Relaxed structures from a DFT study of P on C's site next to interstitial C in SiC (P63mc)

They can include metastable forms and reference structures, such as a clean host or a free molecule. Learned potentials proposed many of the starting structures, and made any amorphous part.

A periodic cell (C80PSi80, net moment 1 μB), relaxed in HSE06:
161
Lattice="-6.1558 10.6622 0 7.6948 -2.6655 -10.0772 -12.3116 -5.3311 0" pbc="T T T"
Si 0.032 -5.334 -10.068
Si 1.499 -2.671 -10.075
Si -0.012 0.012 -10.076
Si 3.042 0.006 -10.058
Si 4.593 2.685 -10.076
Si -3.096 5.29 -10.072
Si 0.006 5.335 -10.076
Si -2.975 -5.306 -10.002
Si 4.4 -2.79 -9.987
Si -4.539 -2.559 -10.01
Si -10.569 2.572 -9.998
C -6.139 -5.292 -8.268
C -7.697 -2.659 -8.19
C -1.538 -2.662 -8.188
C 1.529 -2.673 -8.186
C -9.229 0.005 -8.187
C -6.162 0.003 -8.195
C -3.082 0.006 -8.197
C -0.002 0.002 -8.188
C 3.067 -0.003 -8.184
C -10.747 2.662 -8.154
C -7.688 2.666 -8.185
C -4.628 2.666 -8.202
C -1.541 2.672 -8.187
C 1.542 2.673 -8.194
C -6.146 5.326 -8.178
C -3.081 5.324 -8.181
C 0.005 5.338 -8.192
C -3.038 -5.335 -8.14
C 4.585 -2.681 -8.146
C -4.607 -2.629 -8.148
Si -4.624 -6.185 -7.587
Si -6.152 -3.556 -7.575
Si -0.006 -3.558 -7.551
Si -7.694 -0.89 -7.556
Si -4.629 -0.873 -7.552
Si -1.544 -0.884 -7.567
Si 1.539 -0.895 -7.561
Si 4.641 -0.859 -7.598
Si -6.159 1.773 -7.558
Si -3.097 1.775 -7.585
Si 0.006 1.782 -7.567
Si 3.079 1.778 -7.562
Si -1.534 4.449 -7.557
Si 1.545 4.446 -7.559
Si 0.001 7.109 -7.556
Si -3.073 -3.544 -7.545
Si -9.214 1.772 -7.527
Si -7.676 4.435 -7.528
Si -4.616 4.433 -7.548
Si -3.103 7.095 -7.522
C -7.692 -6.22 -5.684
C -9.236 -3.555 -5.669
C -6.162 -3.559 -5.675
C -3.077 -3.548 -5.655
C -10.767 -0.882 -5.666
C -7.704 -0.892 -5.664
C -4.654 -0.901 -5.679
C -1.548 -0.887 -5.673
C 1.545 -0.9 -5.677
C -12.311 1.784 -5.669
C -6.176 1.769 -5.667
C -3.128 1.752 -5.718
C 0.006 1.783 -5.672
C -4.618 4.433 -5.655
C -1.53 4.447 -5.661
C -10.774 4.454 -5.681
C -6.161 7.105 -5.656
C -9.233 1.777 -5.647
C -7.688 4.438 -5.643
C -3.088 7.096 -5.645
Si -6.16 -5.333 -5.053
Si -3.127 -0.029 -5.096
Si 0.014 -0.005 -5.082
Si 3.082 -0.002 -5.053
Si -1.586 2.642 -5.132
Si -10.764 -2.653 -5.039
Si -7.691 -2.671 -5.048
Si -4.632 -2.677 -5.049
Si -1.542 -2.662 -5.037
Si -12.294 0.009 -5.036
Si -9.232 0.001 -5.03
Si -6.174 -0.005 -5.039
Si -10.773 2.684 -5.048
Si -7.701 2.665 -5.024
Si -4.644 2.653 -5.04
Si -9.234 5.335 -5.043
Si -6.154 5.328 -5.027
Si -3.077 5.318 -5.029
Si -4.62 7.993 -5.037
Si -1.542 7.997 -5.045
C -1.916 2.46 -3.344
C -9.241 -5.329 -3.157
C -7.659 -2.675 -3.16
C -4.636 -2.705 -3.159
C -10.67 -2.643 -3.153
C -3.195 -0.12 -3.223
C -6.181 -0.015 -3.151
C 0.012 0.001 -3.204
C -12.228 0.107 -3.161
C -13.855 2.654 -3.153
C -10.761 2.721 -3.161
C -4.73 2.651 -3.154
C -12.322 5.319 -3.16
C -9.229 5.348 -3.153
C -3.073 5.313 -3.151
C -4.615 7.997 -3.152
C -9.221 0.011 -3.141
C -7.729 2.671 -3.141
C -6.158 5.335 -3.141
C -7.692 8.003 -3.143
Si -1.653 0.745 -2.803
Si -10.771 -4.414 -2.52
Si -7.693 -4.447 -2.529
Si -9.152 -1.772 -2.514
Si -6.145 -1.79 -2.522
Si -3.116 -1.836 -2.533
Si -13.83 0.865 -2.51
Si -7.698 0.897 -2.514
Si -4.658 0.873 -2.532
Si -10.724 0.975 -2.521
Si -3.205 3.538 -2.518
Si -15.386 3.554 -2.526
Si -12.321 3.553 -2.527
Si -9.238 3.585 -2.519
Si -6.209 3.555 -2.512
Si -10.787 6.199 -2.526
Si -7.691 6.228 -2.518
Si -4.61 6.218 -2.52
Si -6.146 8.889 -2.529
Si -11.937 -1.541 -2.358
C -1.17 3.037 -2.283
C -10.712 -4.418 -0.616
C -9.164 -1.766 -0.618
C -6.14 -1.782 -0.623
C -13.833 0.876 -0.613
C -7.704 0.902 -0.621
C -4.677 0.885 -0.625
P -1.562 0.875 -0.649
C -10.726 0.963 -0.627
C -15.381 3.556 -0.628
C -12.314 3.552 -0.631
C -9.228 3.585 -0.624
C -6.183 3.561 -0.62
C -3.204 3.611 -0.624
C -13.829 6.223 -0.632
C -10.779 6.199 -0.628
C -7.69 6.234 -0.624
C -4.621 6.234 -0.629
C -9.264 8.832 -0.628
C -6.125 8.863 -0.628
C -12.038 -1.598 -0.473
Si -13.774 -2.344 -0.291
Si -9.226 0.015 0.001
Si -16.908 2.651 0
Si -13.847 2.661 -0.006
Si -10.756 2.706 -0.002
Si -15.345 5.333 0
Si -12.312 5.322 -0.008
Si -9.226 5.345 0
Si -6.156 5.337 -0.004

A periodic cell (C80PSi80, charge +1), relaxed in HSE06:
161
Lattice="-6.1558 10.6622 0 7.6948 -2.6655 -10.0772 -12.3116 -5.3311 0" pbc="T T T"
Si -6.158 -5.326 -10.07
Si -3.077 -5.312 -10.066
Si -0.002 -5.328 -10.076
Si -9.224 -0.008 -10.073
Si 3.078 -0.003 -10.069
Si -7.683 2.661 -10.069
Si 1.545 2.664 -10.07
C 4.464 -2.656 -8.259
C -6.165 -5.307 -8.176
C -3.023 -5.257 -8.185
C -7.694 -2.677 -8.193
C -4.619 -2.663 -8.192
C 1.482 -2.653 -8.203
C -1.537 -2.629 -8.206
C -9.2 -0.049 -8.181
C -6.148 -0.002 -8.192
C -3.08 -0.011 -8.202
C 0.007 0.011 -8.197
C 3.091 -0.012 -8.178
C -1.545 2.619 -8.205
C -7.608 2.68 -8.186
C -4.585 2.662 -8.202
C 1.546 2.666 -8.182
C -0.041 5.222 -8.237
C -6.151 5.34 -8.188
C -3.088 5.323 -8.187
P -10.805 2.627 -7.945
Si -6.169 -3.534 -7.553
Si -3.05 -3.489 -7.557
Si -0.03 -3.541 -7.561
Si -7.669 -0.927 -7.554
Si -4.612 -0.892 -7.562
Si -1.529 -0.868 -7.564
Si 1.535 -0.883 -7.558
Si -6.089 1.776 -7.557
Si -3.072 1.752 -7.564
Si 0.008 1.774 -7.559
Si 3.081 1.766 -7.553
Si -4.622 4.434 -7.559
Si -1.587 4.356 -7.555
Si -0.495 6.848 -7.578
Si -3.194 7.105 -7.559
Si 4.635 -0.915 -7.53
Si -8.958 1.65 -7.47
Si 1.545 4.436 -7.545
Si -7.673 4.461 -7.538
Si -4.571 -5.937 -7.45
C -11.729 2.478 -6.37
C -12.715 1.531 -5.78
C -9.229 -3.556 -5.658
C -6.162 -3.547 -5.661
C -3.049 -3.474 -5.665
C -10.767 -0.873 -5.658
C -7.689 -0.893 -5.663
C -4.619 -0.891 -5.67
C -1.525 -0.858 -5.666
C 1.534 -0.883 -5.659
C -6.1 1.775 -5.665
C -3.075 1.752 -5.669
C 0.009 1.786 -5.661
C -4.623 4.432 -5.668
C -1.588 4.366 -5.663
C -6.19 7.12 -5.665
C -3.197 7.098 -5.665
C -7.689 -6.243 -5.642
C -9.07 1.772 -5.615
C -7.669 4.462 -5.647
C -10.656 4.658 -5.595
Si -10.509 2.859 -5.105
Si -9.235 -5.332 -5.032
Si -6.146 -5.316 -5.014
Si -10.764 -2.665 -5.036
Si -7.694 -2.665 -5.033
Si -4.62 -2.656 -5.041
Si -1.533 -2.62 -5.038
Si -9.214 0 -5.015
Si -6.148 -0.002 -5.043
Si -3.083 -0.009 -5.046
Si 0.007 0.016 -5.038
Si -1.554 2.624 -5.035
Si -7.59 2.686 -5.007
Si -4.588 2.662 -5.039
Si -0.052 5.222 -5.027
Si -6.14 5.346 -5.037
Si -3.102 5.316 -5.042
Si -9.142 5.451 -4.998
Si -4.675 8.005 -5.033
Si -1.682 7.975 -5.031
C -4.623 -2.665 -3.154
C -12.323 -0.016 -3.15
C -6.161 0 -3.158
C -3.09 -0.004 -3.157
C -13.872 2.656 -3.152
C -10.773 2.674 -3.235
C -4.609 2.669 -3.153
C -3.082 5.327 -3.151
C -9.238 -5.329 -3.137
C -10.772 -2.665 -3.142
C -7.698 -2.664 -3.147
C -9.232 -0.002 -3.144
C -0.004 0.003 -3.136
C -7.668 2.679 -3.135
C -1.542 2.659 -3.148
C -12.315 5.339 -3.139
C -6.144 5.338 -3.149
C -9.209 5.356 -3.129
C -7.696 8.004 -3.149
C -4.626 8 -3.145
Si -10.778 0.891 -2.559
Si -12.318 3.553 -2.556
Si -10.773 -4.439 -2.515
Si -7.697 -4.438 -2.512
Si -12.315 -1.787 -2.51
Si -9.232 -1.776 -2.513
Si -6.159 -1.775 -2.521
Si -3.086 -1.78 -2.529
Si -13.859 0.881 -2.52
Si -7.692 0.895 -2.523
Si -4.63 0.894 -2.534
Si -1.561 0.891 -2.537
Si -15.399 3.556 -2.511
Si -9.22 3.565 -2.536
Si -6.137 3.565 -2.506
Si -3.077 3.551 -2.516
Si -10.769 6.225 -2.518
Si -7.676 6.225 -2.511
Si -4.613 6.222 -2.516
Si -6.161 8.876 -2.531
C -10.782 0.892 -0.655
C -12.311 3.548 -0.651
C -10.787 -4.446 -0.586
C -12.315 -1.782 -0.617
C -9.235 -1.775 -0.624
C -6.161 -1.775 -0.626
C -13.855 0.885 -0.627
C -7.704 0.895 -0.636
C -4.648 0.897 -0.649
C -1.582 0.891 -0.637
C -9.24 3.545 -0.645
C -3.078 3.55 -0.62
C -15.392 3.555 -0.617
C -6.148 3.558 -0.616
C -13.853 6.223 -0.622
C -10.772 6.218 -0.628
C -7.691 6.2 -0.63
C -4.615 6.219 -0.621
C -9.245 8.876 -0.635
C -6.167 8.852 -0.631
Si -0.055 -0.028 -0.153
Si -12.314 0.003 -0.008
Si -9.241 0.012 -0.017
Si -6.178 0.004 -0.012
Si -3.136 -0.003 -0.047
Si -13.846 2.662 -0.008
Si -10.778 2.66 -0.016
Si -7.694 2.669 -0.009
Si -12.308 5.325 -0.014
Si -9.238 5.316 -0.016
Si -3.078 5.327 -0.002
Si -10.784 7.991 -0.005
Si -7.717 7.961 -0.034

A periodic cell (C80PSi80, charge +2, net moment 1 μB), relaxed in HSE06:
161
Lattice="-6.1558 10.6622 0 7.6948 -2.6655 -10.0772 -12.3116 -5.3311 0" pbc="T T T"
Si -3.079 -5.315 -10.073
Si -0.001 -5.33 -10.076
Si -7.68 2.658 -10.072
Si 1.545 2.663 -10.074
C 4.481 -2.638 -8.256
C -0.041 5.201 -8.254
C -6.174 -5.296 -8.18
C -3.034 -5.276 -8.187
C -7.699 -2.669 -8.194
C -4.62 -2.665 -8.193
C 1.486 -2.653 -8.205
C -1.538 -2.639 -8.205
C -9.207 -0.032 -8.179
C -6.148 -0.001 -8.191
C -3.081 -0.015 -8.201
C 0.005 0.007 -8.195
C 3.078 -0.002 -8.186
C -1.547 2.612 -8.207
C -7.623 2.677 -8.187
C -4.587 2.663 -8.202
C 1.543 2.668 -8.184
C -6.151 5.337 -8.188
C -3.081 5.328 -8.188
P -10.842 2.624 -7.955
Si -6.173 -3.522 -7.554
Si -3.054 -3.496 -7.558
Si -0.028 -3.545 -7.561
Si -7.67 -0.919 -7.554
Si -4.613 -0.893 -7.562
Si -1.531 -0.874 -7.564
Si 1.53 -0.883 -7.559
Si -3.075 1.746 -7.564
Si -6.091 1.775 -7.556
Si 0.007 1.77 -7.559
Si 3.078 1.775 -7.556
Si -1.593 4.34 -7.561
Si -4.622 4.435 -7.558
Si -0.523 6.807 -7.625
Si -3.194 7.11 -7.56
Si -4.587 -5.927 -7.452
Si 4.608 -0.88 -7.548
Si -8.962 1.657 -7.451
Si 1.546 4.432 -7.547
Si -7.672 4.456 -7.538
C -11.567 2.205 -6.272
C -0.417 6.867 -5.819
C -7.678 -6.239 -5.657
C -9.228 -3.552 -5.661
C -6.16 -3.55 -5.662
C -3.054 -3.492 -5.666
C -10.777 -0.863 -5.657
C -7.688 -0.894 -5.663
C -4.617 -0.895 -5.67
C -1.526 -0.867 -5.666
C 1.541 -0.885 -5.661
C -3.07 1.748 -5.671
C -6.086 1.773 -5.665
C 0.011 1.782 -5.662
C -4.621 4.433 -5.668
C -1.592 4.361 -5.669
C -6.181 7.118 -5.667
C -3.174 7.099 -5.667
C -9.033 1.77 -5.598
C -7.67 4.458 -5.647
C -10.682 4.617 -5.599
Si -9.234 -5.328 -5.036
Si -6.151 -5.309 -5.006
Si -10.765 -2.665 -5.036
Si -7.692 -2.664 -5.032
Si -4.618 -2.658 -5.04
Si -1.532 -2.63 -5.041
Si -9.208 -0.006 -5.006
Si -6.143 -0.003 -5.042
Si -3.081 -0.013 -5.047
Si 0.008 0.011 -5.041
Si -1.551 2.617 -5.036
Si -7.56 2.687 -4.998
Si -4.578 2.661 -5.038
Si -10.437 2.858 -5.032
Si -0.07 5.205 -5.023
Si -6.138 5.345 -5.037
Si -3.103 5.314 -5.04
Si -9.152 5.435 -5.001
Si -4.666 8.004 -5.035
Si -1.683 7.997 -5.021
C -4.62 -2.667 -3.154
C -12.322 -0.007 -3.156
C -6.158 -0.001 -3.158
C -3.087 -0.005 -3.158
C -13.86 2.659 -3.155
C -10.758 2.672 -3.203
C -4.605 2.669 -3.153
C -1.539 2.661 -3.15
C -6.141 5.336 -3.15
C -3.079 5.328 -3.152
C -7.695 7.999 -3.152
C -9.233 -5.33 -3.143
C -10.77 -2.664 -3.143
C -7.695 -2.666 -3.147
C -9.228 -0.005 -3.14
C -0.002 0.001 -3.139
C -7.659 2.678 -3.129
C -12.313 5.338 -3.137
C -9.211 5.349 -3.133
C -4.619 7.998 -3.149
Si -10.77 -4.44 -2.525
Si -7.695 -4.437 -2.511
Si -12.313 -1.787 -2.514
Si -9.229 -1.779 -2.511
Si -6.157 -1.776 -2.521
Si -3.084 -1.78 -2.533
Si -13.859 0.882 -2.519
Si -10.771 0.885 -2.548
Si -7.686 0.892 -2.519
Si -4.627 0.893 -2.536
Si -1.56 0.892 -2.546
Si -15.396 3.557 -2.513
Si -12.311 3.556 -2.546
Si -9.204 3.566 -2.517
Si -6.13 3.565 -2.504
Si -3.075 3.552 -2.518
Si -10.766 6.225 -2.517
Si -7.675 6.22 -2.518
Si -4.612 6.221 -2.517
Si -6.158 8.871 -2.541
C -10.781 0.889 -0.651
C -10.785 -4.45 -0.591
C -12.314 -1.78 -0.621
C -9.235 -1.78 -0.622
C -6.16 -1.777 -0.626
C -13.854 0.886 -0.628
C -7.703 0.892 -0.634
C -4.646 0.898 -0.649
C -1.579 0.896 -0.641
C -12.309 3.547 -0.647
C -9.236 3.543 -0.635
C -15.389 3.554 -0.62
C -6.148 3.559 -0.616
C -3.078 3.552 -0.622
C -13.853 6.221 -0.621
C -10.771 6.217 -0.627
C -7.692 6.194 -0.638
C -4.615 6.221 -0.621
C -6.165 8.848 -0.638
C -9.243 8.879 -0.636
Si -0.053 -0.03 -0.203
Si -3.132 0.002 -0.057
Si -7.717 7.953 -0.052
Si -13.853 -2.653 -0.001
Si -12.314 0.004 -0.008
Si -9.239 0.008 -0.016
Si -6.176 0.003 -0.015
Si -16.915 2.658 0.001
Si -13.844 2.662 -0.007
Si -10.776 2.657 -0.013
Si -7.691 2.666 -0.006
Si -4.619 2.666 0
Si -12.306 5.325 -0.013
Si -9.237 5.313 -0.016
Si -3.078 5.33 -0.004
Si -10.783 7.991 -0.009

A periodic cell (C80PSi80, charge +3), relaxed in HSE06:
161
Lattice="-6.1558 10.6622 0 7.6948 -2.6655 -10.0772 -12.3116 -5.3311 0" pbc="T T T"
Si 1.54 -2.664 -10.071
Si 4.618 -2.664 -10.066
Si -9.231 -0.002 -10.072
Si 3.081 0.005 -10.071
Si -10.77 2.665 -10.067
Si -1.537 2.666 -10.071
Si 1.544 2.667 -10.072
Si -3.081 5.329 -10.066
Si 0.003 5.331 -10.065
C -3.079 -5.362 -8.212
C -6.159 -5.337 -8.186
C -7.703 -2.665 -8.189
C -4.651 -2.684 -8.227
C -1.506 -2.684 -8.227
C 1.546 -2.665 -8.184
C 4.619 -2.668 -8.185
C -9.236 0.001 -8.185
C -6.183 0.015 -8.212
C -3.078 0.038 -8.227
C 0.027 0.016 -8.211
C 3.08 0.001 -8.184
C -10.772 2.664 -8.183
C -7.696 2.665 -8.189
C -4.622 2.669 -8.188
C -1.536 2.672 -8.184
C 1.539 2.668 -8.185
C -6.155 5.326 -8.188
C -3.078 5.331 -8.184
C 0.001 5.333 -8.184
Si -3.079 -3.597 -7.705
Si -4.656 -0.867 -7.706
Si -1.501 -0.866 -7.704
Si -4.625 -6.228 -7.566
Si -6.181 -3.567 -7.58
Si 0.022 -3.567 -7.579
Si -7.707 -0.892 -7.568
Si 1.55 -0.89 -7.565
Si 4.613 -0.895 -7.56
Si -9.234 1.776 -7.559
Si -6.16 1.785 -7.569
Si -3.078 1.803 -7.579
Si 0.003 1.788 -7.566
Si 3.071 1.777 -7.56
Si -7.689 4.435 -7.569
Si -4.615 4.444 -7.561
Si 1.538 4.445 -7.558
Si -1.535 4.451 -7.557
Si -3.07 7.106 -7.557
Si 0.002 7.108 -7.556
P -3.079 -1.777 -6.23
C -7.708 -6.228 -5.666
C -9.247 -3.558 -5.665
C -6.2 -3.578 -5.672
C -3.078 -3.491 -5.658
C -10.77 -0.893 -5.665
C -7.677 -0.896 -5.667
C -4.563 -0.919 -5.658
C -1.595 -0.92 -5.658
C 1.519 -0.896 -5.666
C -12.305 1.785 -5.664
C -9.23 1.778 -5.665
C -6.143 1.769 -5.667
C -3.077 1.824 -5.671
C -0.018 1.764 -5.667
C -4.613 4.444 -5.665
C -10.77 4.462 -5.667
C -7.696 4.457 -5.667
C -1.532 4.454 -5.664
C -6.116 7.086 -5.671
C -3.07 7.105 -5.664
Si -6.178 -5.36 -5.032
Si -7.731 -2.668 -5.032
Si -12.304 0.009 -5.04
Si -9.237 0.002 -5.04
Si -6.203 0.026 -5.005
Si 0.045 0.027 -5.003
Si 3.075 0.001 -5.037
Si -10.769 2.663 -5.04
Si -7.701 2.661 -5.038
Si -4.628 2.691 -5.029
Si -1.524 2.698 -5.03
Si 1.536 2.666 -5.039
Si -9.235 5.278 -5.005
Si -6.14 5.309 -5.029
Si -3.072 5.333 -5.036
Si -4.582 7.994 -5.029
Si -1.535 7.991 -5.039
Si -4.781 -2.76 -4.902
Si -1.378 -2.757 -4.9
Si -3.077 0.186 -4.9
C -9.237 -5.333 -3.154
C -10.777 -2.669 -3.155
C -12.311 0.002 -3.154
C -9.231 -0.001 -3.155
C -13.852 2.665 -3.155
C -10.771 2.67 -3.154
C -7.69 2.668 -3.155
C -12.315 5.33 -3.15
C -3.079 5.33 -3.152
C -7.698 -2.668 -3.15
C -4.628 -2.672 -3.097
C -6.147 -0.004 -3.143
C -3.078 0.011 -3.096
C -0.008 -0.005 -3.141
C -4.615 2.667 -3.148
C -1.54 2.667 -3.149
C -9.233 5.341 -3.143
C -6.154 5.332 -3.148
C -7.685 7.991 -3.096
C -4.616 7.996 -3.148
Si -10.765 -4.441 -2.517
Si -7.702 -4.447 -2.515
Si -12.31 -1.773 -2.526
Si -9.241 -1.779 -2.527
Si -6.185 -1.773 -2.486
Si -3.079 -1.777 -2.485
Si -13.853 0.89 -2.529
Si -10.774 0.889 -2.531
Si -7.701 0.894 -2.523
Si -4.634 0.91 -2.483
Si -1.52 0.911 -2.484
Si -12.317 3.549 -2.526
Si -9.232 3.546 -2.522
Si -15.386 3.555 -2.521
Si -6.152 3.556 -2.515
Si -3.076 3.561 -2.512
Si -10.784 6.192 -2.486
Si -7.685 6.195 -2.483
Si -4.61 6.218 -2.512
Si -6.128 8.89 -2.483
C -10.774 -4.451 -0.63
C -12.313 -1.784 -0.635
C -9.235 -1.785 -0.636
C -6.16 -1.776 -0.61
C -13.858 0.891 -0.636
C -10.772 0.889 -0.634
C -7.687 0.892 -0.635
C -4.618 0.891 -0.609
C -1.536 0.889 -0.61
C -15.397 3.557 -0.631
C -12.318 3.557 -0.636
C -9.226 3.56 -0.634
C -6.147 3.559 -0.628
C -3.077 3.554 -0.622
C -13.853 6.219 -0.624
C -10.774 6.216 -0.61
C -7.694 6.218 -0.609
C -4.618 6.222 -0.622
C -9.235 8.884 -0.614
C -6.154 8.886 -0.609
Si -10.775 -2.678 -0.031
Si -7.699 -2.671 -0.001
Si -12.324 -0.005 -0.049
Si -9.224 -0.007 -0.048
Si -13.863 2.67 -0.033
Si -10.774 2.678 -0.048
Si -7.681 2.674 -0.029
Si -1.541 2.668 0.001
Si -15.39 5.329 -0.004
Si -12.319 5.33 -0.001
Si -3.082 5.332 -0.006

A periodic cell (C80PSi80, charge +3), relaxed in HSE06:
161
Lattice="-6.1558 10.6622 0 7.6948 -2.6655 -10.0772 -12.3116 -5.3311 0" pbc="T T T"
Si 0.014 0 -10.073
C 4.501 -2.644 -8.253
C -6.178 -5.296 -8.186
C -3.046 -5.288 -8.192
C -7.698 -2.668 -8.201
C -4.621 -2.665 -8.196
C 1.499 -2.658 -8.206
C -1.537 -2.645 -8.203
C -9.21 -0.037 -8.185
C -6.151 -0.003 -8.193
C -3.08 -0.011 -8.198
C 0.006 0.003 -8.191
C 3.074 -0.001 -8.195
C -1.545 2.629 -8.199
P -10.789 2.655 -8.167
C -7.64 2.671 -8.191
C -4.594 2.664 -8.2
C 1.541 2.663 -8.194
C -0.037 5.222 -8.249
C -6.155 5.333 -8.192
C -3.085 5.327 -8.192
Si -0.311 6.93 -7.759
Si -6.172 -3.523 -7.562
Si -3.059 -3.508 -7.567
Si -0.022 -3.55 -7.569
Si -7.672 -0.919 -7.561
Si -4.613 -0.892 -7.565
Si -1.533 -0.879 -7.566
Si 1.531 -0.887 -7.566
Si 4.601 -0.876 -7.572
Si -6.103 1.774 -7.565
Si -3.077 1.754 -7.569
Si 0.004 1.769 -7.566
Si 3.079 1.775 -7.57
Si -4.624 4.435 -7.565
Si -1.583 4.37 -7.58
Si 1.545 4.423 -7.572
Si -3.166 7.105 -7.584
Si -4.605 -5.966 -7.474
Si -9.006 1.66 -7.473
Si -7.679 4.452 -7.548
C -0.529 6.806 -5.884
C -7.686 -6.226 -5.673
C -9.225 -3.551 -5.675
C -6.16 -3.554 -5.667
C -3.067 -3.512 -5.674
C -10.769 -0.877 -5.673
C -7.691 -0.893 -5.668
C -4.621 -0.897 -5.675
C -1.532 -0.875 -5.672
C 1.539 -0.886 -5.669
C -6.108 1.77 -5.671
C -3.079 1.752 -5.676
C 0.009 1.779 -5.67
C -7.682 4.45 -5.654
C -4.622 4.434 -5.673
C -1.588 4.372 -5.676
C -6.181 7.11 -5.674
C -3.166 7.099 -5.678
C -9.098 1.768 -5.612
C -10.715 4.559 -5.613
C -11.82 2.055 -5.488
Si -3.085 -0.015 -5.054
Si -6.158 -5.304 -5.004
Si -7.69 -2.664 -5.036
Si -4.62 -2.659 -5.043
Si -1.54 -2.64 -5.05
Si -9.207 -0.016 -5.005
Si -6.145 -0.006 -5.043
Si 0.001 0.004 -5.049
Si 3.065 0.017 -5.048
Si -1.555 2.605 -5.043
Si 1.551 2.647 -5.048
Si -7.579 2.683 -5.006
Si -4.59 2.661 -5.043
Si -0.041 5.065 -4.969
Si -6.143 5.34 -5.04
Si -3.109 5.312 -5.036
Si -9.164 5.42 -5.009
Si -4.679 8.007 -5.042
Si -1.792 8.091 -4.97
Si -10.378 2.891 -4.894
C -9.221 -5.331 -3.164
C -10.764 -2.655 -3.165
C -7.692 -2.665 -3.153
C -4.618 -2.666 -3.158
C -12.31 0.001 -3.151
C -6.157 -0.001 -3.161
C -3.087 -0.004 -3.169
C 0.004 0.004 -3.152
C -13.848 2.664 -3.151
C -4.604 2.669 -3.159
C -1.535 2.668 -3.163
C -6.142 5.336 -3.155
C -3.076 5.33 -3.156
C -7.696 7.998 -3.165
C -4.612 7.997 -3.162
C -9.224 -0.002 -3.14
C -10.718 2.695 -3.095
C -7.663 2.677 -3.132
C -12.308 5.338 -3.139
C -9.212 5.345 -3.136
Si -10.752 -4.43 -2.555
Si -1.56 0.894 -2.562
Si -6.156 8.869 -2.559
Si -7.691 -4.433 -2.514
Si -12.307 -1.799 -2.508
Si -9.223 -1.779 -2.514
Si -6.153 -1.775 -2.524
Si -3.082 -1.778 -2.541
Si -13.863 0.88 -2.517
Si -10.749 0.885 -2.516
Si -7.68 0.893 -2.516
Si -4.624 0.892 -2.541
Si -15.404 3.567 -2.508
Si -12.3 3.574 -2.515
Si -9.172 3.585 -2.462
Si -6.128 3.564 -2.51
Si -3.075 3.55 -2.523
Si -10.761 6.23 -2.514
Si -7.674 6.225 -2.525
Si -4.614 6.222 -2.522
C -10.747 -4.428 -0.662
C -4.639 0.898 -0.652
C -1.57 0.903 -0.67
C -6.155 8.853 -0.668
C -12.309 -1.778 -0.625
C -9.23 -1.775 -0.626
C -6.157 -1.776 -0.63
C -13.848 0.889 -0.634
C -10.775 0.888 -0.635
C -7.698 0.894 -0.631
C -15.386 3.556 -0.624
C -12.308 3.552 -0.632
C -9.219 3.554 -0.602
C -6.146 3.558 -0.623
C -3.074 3.554 -0.629
C -13.846 6.221 -0.626
C -10.766 6.218 -0.627
C -7.688 6.201 -0.642
C -4.612 6.221 -0.628
C -9.238 8.882 -0.644
Si -0.003 -0.001 -0.275
Si -3.117 0.006 -0.074
Si -7.706 7.964 -0.069
Si -10.765 -2.653 -0.01
Si -7.693 -2.664 -0.004
Si -12.311 0.004 -0.005
Si -9.231 0.006 -0.01
Si -6.17 0.002 -0.018
Si -13.843 2.663 -0.004
Si -10.769 2.662 -0.004
Si -4.616 2.667 -0.011
Si -1.539 2.675 -0.013
Si -15.374 5.331 -0.009
Si -12.304 5.332 -0.009
Si -9.231 5.326 -0.004
Si -6.148 5.329 -0.007
Si -3.076 5.331 -0.01
Si -10.78 7.994 -0.014
Si -4.605 7.991 -0.012
